Task: estimate the evGW0@PBEsol result for Sn6SSeTe4 (Cm) (on the lattice of Pb6SSeTe4).
Answer: computed minimum direct band gap 0.384 eV

Task: estimate the PBEsol result for WMo4Si3 (I4/mcm).
Answer: R(589 nm) 49.18 %, real refractive index (589 nm) 3.626, real refractive index (193 nm) 2.335 and extinction coefficient k at 193 nm 2.093

Task: estimate the r2SCAN result for ordered CdSn0.5Ge0.5AsSb (P1).
Answer: D_calc 5.614 g/cm3, mean NN distance 2.583 Å, cell parameter a 6.278 Å, unit-cell edge length b 6.281 Å, c-axis length 7.461 Å and mean distance between the germanium site and the 4 closest atoms 2.561 Å

Task: estimate the PBEsol result for Sc4Pd3Au (Pm).
Answer: ΔH_f -0.86 eV/atom

Task: estimate the MS2 result for TiCoGe (P-62m) (at 5 GPa).
Answer: mean density of states in a window of roughly ±0.2 eV centred on E_F 0.486 states/eV per atom, spin polarization near the Fermi level 8.89 % and maximum atom-resolved spin moment 0.865 μB

Q: What does B3LYP give for CdScPS (R3m)?
A: The computed VBM–CBM gap is 3.08 eV.

Q: What does HSE06 give for PtPd2Ge4 (R-3m)?
A: The mean density of states in a window of roughly ±0.2 eV centred on E_F is 0.288 states/eV per atom.

Task: estimate the v2-sregTM result for Hf2IrAl5 (C2/m) (on the lattice of Ti2IrAl5).
Answer: mean density of states in a window of roughly ±0.2 eV centred on E_F 0.413 states/eV per atom

Task: estimate the PBEsol result for TiPtSi (P-62m).
Answer: V/N 14.6 A^3/atom

Task: estimate the r2SCAN result for KNa4I5 (Immm).
Answer: electron effective mass 0.30 m_0

Q: What does MVS give for NpCuSbO (P4/nmm)?
A: The mean density of states in a window of roughly ±0.2 eV centred on E_F is 0.434 states/eV per atom, the spin polarization near the Fermi level is 59.54 % and the maximum atom-resolved spin moment is 3.556 μB.

Q: What does r2SCAN give for BaTiP2 (R-3m) (on the lattice of BaHfP2)?
A: The c13 is 33.27 GPa, the c33 is 120.9 GPa, the c44 is 43.79 GPa, the isotropic Poisson ratio (VRH) is 0.228, the polycrystalline longitudinal elastic wave velocity v_l is 4.969 km s⁻¹ and the polycrystalline transverse sound velocity is 2.950 km s⁻¹.